Task: estimate the PET-OMat-S (machine-learned potential) result for InGa5P3As3 (Cm) (-0.75% biaxial strain in the (001) plane).
Answer: cell volume per atom 23.0 Å3/atom

Q: What does GGA-PBEsol give for CaO₆SnTi₂ (Fm3̄m)?
A: The cell volume per atom is 11.6 Å3/atom.